DFT results

Within r2SCAN+rVV10, Ni3Sn4(001)/CdZnTe2(001) [zincblende (100)] is found to have a shortest distance across the interface of 2.40 Å and an interface dipole potential step ΔV of -0.0814 eV.